{"formula": "Rb2SrPb2S4", "sg": "C2/m", "xc": "r2SCAN+rVV10", "me* [m_e]": 0.46}
{"formula": "Rb2AgH3", "sg": "Fmmm", "xc": "r2SCAN+rVV10", "me* [m_e]": 0.44}
{"formula": "K2Li2SnTe4", "sg": "Fmm2", "xc": "r2SCAN+rVV10", "me* [m_e]": 0.50}
{"formula": "NaLiPdSe2", "sg": "Cmc21", "xc": "r2SCAN", "me* [m_e]": 0.75}